Computed values

Task: estimate the one-shot HSE06 on r2SCAN+rVV10 orbitals and geometries result for a free-standing Hf₀.₅Zr₀.₅O₂ slab (parent phase: monoclinic P21/c, orientation: (-101), cation layers: 8) (Hf and Zr in alternate planes, with 1 × (3 O replaced by 2 N) on each face per 35 Å² cell) (remark: not checked against measurements; the k-mesh can miss a band edge).
Answer: ionisation energy (mean of both faces) 6.99 eV, average electron affinity (EA) of the top and bottom surfaces 2.07 eV and calculated energy band gap (counting any surface states) 4.92 eV

Q: What does r2SCAN+rVV10 give for a free-standing (111) slab of polar orthorhombic (Pca21) ZrO₂ with 10 cation layers (polar axis c, with 4 H2O taken up on each face and 1 × (H⁺ taken off on the positive face and H⁺ added on the negative face) per 46 Å² cell) (remark: not checked against measurements; some molecules are loosely bound and turn easily; sensitive to the arrangement of H; the k-mesh can miss a band edge)?
A: The ionisation energy of the positively polarised face is 6.31 eV, the ionization energy of the negative polar surface is 5.26 eV, the electron affinity χ of the positively poled surface is 2.04 eV, the EA (negative polar face) is 0.99 eV and the calculated energy band gap (counting any surface states) is 4.28 eV.

Task: estimate the one-shot HSE06 on r2SCAN+rVV10 orbitals and geometries result for a free-standing HfO₂ slab (parent phase: monoclinic P21/c, orientation: (001), cation layers: 12) (bare) (remark: this method missed its lab check; the k-mesh can miss a band edge).
Answer: average bulk-referenced IP of the two surfaces 8.48 eV